First-principles data

With r2SCAN meta-GGA, we obtain for Fe2Cu4SeS3 in Cm (on the lattice of Fe2Pd4SeS3) a D(E) averaged from about 0.2 eV below to about 0.2 eV above E_F of 0.483 states/eV per atom. Calculations on Al4NiSi2Y2 in I4/mmm, No. 139 with MACE-MPA-0 (machine-learned potential) yield a formation enthalpy of -0.6 eV per atom.